Computed values

crystal	symmetry	method	result
Chevrel-phase Mo6NaSe8	-	r²SCAN	quadrupole coupling size (Mo) 1.22 MHz; highest NQR line (Mo) 0.325 MHz
ScAsS	P4/nmm	r²SCAN	quadrupole coupling size (S) 4.62 MHz; highest NQR line (S) 2.31 MHz